First-principles data

compound; symmetry; system; theory; average bond length from Ag to its 9 closest atoms [Å]
In2Ag3Au3Sb2; Pmm2; 1/1 SL; r2SCAN meta-GGA; 2.931